Simulation summary

OFR2 gives NiCu2Pt6WMo2 (space group Amm2) (remark: doubtful: it includes the strain energy of another functional's geometry) a formation energy per atom of -0.26 eV/atom. MS1 predicts that a neutral Se-on-S antisite (site 6 of 7) in HgCd7S7Se (space group R3m) (48-atom supercell, elemental reference states) (remark: doubtful: it includes the strain energy of another functional's geometry) has an E_form of 0.13 eV. HSE06 predicts that Au substituting for Pd in SrPdF5 (space group C2/c) (25% Au) (remark: doubtful: a missing or small moment may come from starting with too little spin, or none) has a net spin magnetization integrated over the cell of 1 μB and a largest single-site spin moment (m_max) of 0.620 μB. PET-MAD-S 1.6 (machine-learned potential) predicts that the (010) face of Sn3Au3Ca (space group P21/m) (thickness t = 9.4 Å) has a surface energy σ of 0.68 J m⁻². HISS+SOC gives the (11-20) face of GaCdSbSe (space group R3m) (thickness t = 15.1 Å) a calculated E_gap of 1.62 eV. r2SCAN predicts that Zn6ScY (space group P4/mmm) has an a of 4.547 Å and a c-axis length of 6.450 Å. TM gives a neutral Hf-on-Te antisite in a sheet of Hf2SiAsTe2 (54-atom supercell, elemental reference states) (remark: doubtful: it includes the strain energy of another functional's geometry) an E_form of 5.19 eV. HSEsol predicts that the (0001) face of NpCl3 (neptunium trichloride) (space group P63/m) (thickness t = 8.4 Å) has an EA of 2.81 eV. SCAN+rVV10 gives InK4Br2Cl3 (space group C2/m) (remark: doubtful) an electron effective mass m* of 0.69 m₀. HISS gives the (100) face of CoRh2Se6 (space group C2/m) (thickness t = 9.1 Å) a N(E) within ~0.2 eV of E_F of 0.564 states/eV per atom. LDA gives Bi substituting for Se (next to 4 Zn) in HgZn3Se2Te2 (space group P3m1) (1 in 8) (remark: doubtful) a net spin magnetization integrated over the cell of 0.020 μB and a largest single-site spin moment (m_max) of 0.004 μB. PBEsol predicts that a neutral Zr-on-Ti antisite (site 1 of 4) in ZrTi4NbN6 (space group P3m1) (48-atom cell, from the pure elements) (remark: doubtful: the cells may differ in a second way, such as a distortion that only some of them made, so their differences needn't come from the stated change) has an E_form of 0.26 eV. r2SCAN gives an Al dopant on a Sn site (site 2 of 2) in Sn2NbZrS8 (space group Pm) (1-in-8 replacement) a N(E) within ~0.4 eV of E_F of 0.192 states/eV per atom. r2SCAN+SOC gives a neutral H interstitial in ScAgGa (space group P-6m2) (36-atom cell, from the pure elements) an E_form of 0.12 eV. rev-vdW-DF2 predicts that SnTa2S6 (space group P-1) has a volume of 20.5 Å³ per atom. HSE06 predicts that the (100) face of PtNaCsAs2 (space group Cmcm) (thickness t = 10.2 Å) has a calculated min. direct gap of 0.860 eV.